Computed values

When Pb₂MgSSe₂ [Imm2, orthorhombic] (under uniaxial strain of +0.75% in the [100] direction) is calculated with M11, the computed band gap is 5.3 eV.

When intermetallic AgInAu [Ima2, orthorhombic] is calculated with HSE, the computed band gap is 0.0 eV.

We ran HSE on Al2Rh [C2/m] and found that its computed band gap is 0.0 eV.

We ran HSE on Ga₂BAlN₃As [Pm, monoclinic] and found that its computed band gap is 1.1 eV.

We ran HSE on the cobalt tungsten phosphide CoWP₂ [P6₃/mmc, hexagonal] and found that its computed band gap is 0.0 eV.

We ran AM05 on intermetallic LuIr [P6₃/mmc, hexagonal] (under uniaxial strain of +1.2% in the [0001] direction) and found that its computed band gap is 0.0 eV.

We ran HISS on the vanadium molybdenum nitride VMo₃N₄ [P6̄m2, hexagonal] and found that its computed band gap is 0.0 eV.

When Ag₂POF₅ [Imm2, orthorhombic] (keeping the Ag₂AsOF₅ lattice) is calculated with evGW0@r2SCAN, the computed band gap is 5.6 eV.

When Li5PS [P4/mmm] (+1.6% uniaxial strain along [001], other dimensions held) is calculated with rev-vdW-DF2, the computed band gap is 1.4 eV.

We ran MN15 on SnPbGe₂Si₈ [P1, triclinic] ((010)-plane biaxial strain: +2.4%) and found that its computed band gap is 1.6 eV.

When the hafnium ruthenium iodide HfRuI₆ [P3̄1m, trigonal] ((0001)-plane biaxial strain: +1.5%) is calculated with HISS, the computed band gap is 3.0 eV.

We ran HSE06+D3(BJ) on LaYO₂BrI [Imm2, orthorhombic] and found that its computed band gap is 4.7 eV.